At the LDA level, PtSb2 (space group #225) shows a density of states N(E) averaged over approximately EF ± 0.2 eV of 0.345 states/eV per atom. According to HSE06, Cu2Co2PtNi (space group #123) has a density of states N(E) averaged over approximately EF ± 0.2 eV of 0.351 states/eV per atom, a spin polarization near the Fermi level of -32.36 % and a largest on-site spin moment of 2.348 Bohr magnetons. At the SOGGA level, Nb4Rh4Bi3Sb (space group #215) shows a net spin moment of 0.0 μ_B/atom. According to HISS, Ta2TiSi3C6 (space group #156) (applied [0001]–[11-20] shear of +3.6%) has a density of states N(E) averaged over approximately EF ± 0.4 eV of 0.229 states/eV per atom, an energy difference ΔE with respect to the unstrained lattice of 2.805 meV per atom and a τ_shear of 2.332 GPa. At the HSE12 level, Cu2ZrP2 (space group P-3m1) shows a lowest Γ-point phonon frequency excluding acoustic modes (imaginary reported as negative) of 112.2 cm-1. At the PBEsol level, Pb4CdS3Se2 (space group #107) shows a cell volume per atom of 26 Å³/atom. At the LDA level, PtAgCu2 (space group #10) shows a density of states N(E) averaged over approximately EF ± 0.2 eV of 0.333 states/eV per atom and an average band velocity magnitude at EF of 7.431 10⁵ m/s. At the HSE03 level, CoNi5 (space group #189) shows a cell volume per atom of 11 Å³/atom. At the LDA (VWN) level, La2MnSn (space group #160) (remark: not the ground state) shows a density of states N(E) averaged over approximately EF ± 0.2 eV of 1.444 states/eV per atom, an average band velocity magnitude at EF of 1.702 10⁵ m/s, a spin polarization near the Fermi level of -56.93 % and a largest on-site spin moment of 3.330 Bohr magnetons. At the PET-MAD-S 1.6 (machine-learned potential) level, Al5Ge (space group #65) shows a Hill shear modulus of 20.40 GPa, a VRH Young's modulus of 56.35 GPa, a ν (Hill average) of 0.381, a polycrystalline longitudinal sound velocity of 5.488 km/s, an isotropic aggregate VS of 2.405 km/s and a Debye temperature (elastic) of 319.0 K. At the HSE06 level, Mg2Hg2S3Se (space group #160) ((11-20) biaxial strain, ε = -1%) shows a lattice constant a of 4.129 angstrom, a c-axis length of 40.03 angstrom, a density ρ of 5.218 g/cc, a ⟨dNN⟩ of 2.497 angstrom, a shortest Mg nearest-neighbour distance of 2.444 angstrom and a largest Mg–ligand distance in the first coordination shell of 2.572 angstrom. According to PBEsol, cristobalite-type AlPO4 (space group I-4) (+2.25% uniaxial strain along [100]) has a computed band gap Eg of 5.7 eV. Experiment gives unstrained AlPO4 (phase not stated) an optical gap of 8.1 eV. At the PBEsol level, Mg2CdAu3Zn2 (space group #71) shows a compression modulus of 91 GPa. According to HSE06, HfMoB4 (space group P6/mmm) has a computed band gap Eg of 0.0 eV. At the HSE06 level, B4P2AsSb (space group R3m) shows a computed direct gap Eg,dir of 2.528 eV. According to LDA (VWN), Hf2PdAu (space group #225) has a density of states N(E) averaged over approximately EF ± 0.2 eV of 1.013 states/eV per atom and an average band velocity magnitude at EF of 4.343 10⁵ m/s.